Simulation summary

monoclinic CaGa4O7 [C2/c, no. 15], +1% uniaxial strain along [010] by r2SCAN (remark: doubtful) => hole mass (harmonic mean over directions) 1.818 m_e
monoclinic Si6H22N2O6P2 [P21/c, no. 14] by vdW-DF-C09 (remark: doubtful) => hole mass (harmonic mean over directions) 3.089 m_e
monoclinic Mg2CdI6 [C2/m, no. 12], at 8 GPa by r²SCAN+D3(BJ) => hole mass (harmonic mean over directions) 0.708 m_e
YVS4 [I41/a] by PBEsol => hole mass (harmonic mean over directions) 1.134 m_e
orthorhombic Y3NbO7 [Cmcm, no. 63], +2.4% biaxial strain in the (001) plane by r2SCAN => hole mass (harmonic mean over directions) 1.989 m_e, energy relative to the unstrained cell 12.90 meV/atom, mean in-plane stress, positive in tension 6.352 GPa
tetragonal Sr4PbSe5 [I4/mmm, no. 139], on the lattice of Sr4PbS5 by r2SCAN => hole mass (harmonic mean over directions) 0.188 m_e
orthorhombic ordered Ta0.5Nb0.5N [Imm2, no. 44], -2% biaxial strain in the (001) plane by WC (remark: doubtful: the gap is so narrow that the bands may be inverted) => hole mass (harmonic mean over directions) 0.759 m_e
triclinic C20H20S2 [P-1, no. 2] by HSE06+D3(BJ) (remark: doubtful) => hole mass (harmonic mean over directions) 6.106 m_e
monoclinic C6H3Cl2NO2 [P21/m, no. 11], at 4 GPa by HSE06+D3(BJ) (remark: doubtful) => hole mass (harmonic mean over directions) 2.854 m_e
monoclinic C20H12I2N4O4 [Cc, no. 9] by rVV10 => hole mass (harmonic mean over directions) 1.367 m_e
cubic Ca3GeO5 [P-43m, no. 215], on the lattice of Sr3GeO5 by r2SCAN (remark: doubtful) => hole mass (harmonic mean over directions) 2.616 m_e
trigonal Pd3V2S8 [P-3m1, no. 164] by rVV10 => hole mass (harmonic mean over directions) 1.108 m_e
Ge4Se3Te [Pm], -1.6% uniaxial strain along [010] by optPBE-vdW => hole mass (harmonic mean over directions) 0.461 m_e, energy relative to the unstrained cell 0.871 meV/atom, uniaxial stress, positive in tension -0.657 GPa
trigonal Mg6SeS2Te3 [P31m, no. 157], -0.5% biaxial strain in the (0001) plane by PBEsol (remark: doubtful) => hole mass (harmonic mean over directions) 0.458 m_e
monoclinic KIn2GaI4 [P2/m, no. 10] by r2SCAN (remark: doubtful) => hole mass (harmonic mean over directions) 0.302 m_e
monoclinic FrRbK2Cl4 [P2/m, no. 10] by PBEsol (remark: doubtful) => hole mass (harmonic mean over directions) 1.646 m_e
trigonal Ba2AlGaSn2H2 [P3m1, no. 156], +2.25% uniaxial strain along [0001] by GLLB-SC => hole mass (harmonic mean over directions) 0.101 m_e
SiH4 [I-43m], -1.6% biaxial strain in the (111) plane by HSE06+D3 (remark: doubtful) => hole mass (harmonic mean over directions) 1.386 m_e
tetragonal SiO2 [I-42d, no. 122], at 6 GPa by r2SCAN (remark: doubtful) => hole mass (harmonic mean over directions) 4.973 m_e
monoclinic Ca3MgZn2N2As2 [Pm, no. 6] by GLLB-SC => hole mass (harmonic mean over directions) 0.222 m_e
orthorhombic YAlGeO5 [Pbam, no. 55], +2.25% shear strain between [100] and [001] by r2SCAN (remark: doubtful) => hole mass (harmonic mean over directions) 1.750 m_e
Mg4S2I3Br [Cm], on the lattice of Mg4Se2I3Br by rVV10 => hole mass (harmonic mean over directions) 0.591 m_e, shear modulus (Hill average) 10.61 GPa, Young's modulus (Hill average) 26.78 GPa, Poisson's ratio (Hill average) 0.262
trigonal SrMnWO6 [P312, no. 149] by PBEsol => hole mass (harmonic mean over directions) 1.727 m_e, shear modulus (Hill average) 47.07 GPa, Young's modulus (Hill average) 123.2 GPa, elastic constant C11 230.7 GPa, elastic constant C12 106.9 GPa, elastic constant C13 62.83 GPa
orthorhombic CaPb2Te3 [Immm, no. 71], +1% uniaxial strain along [010] by r2SCAN => hole mass (harmonic mean over directions) 0.184 m_e, energy relative to the unstrained cell 1.043 meV/atom, uniaxial stress, positive in tension 0.983 GPa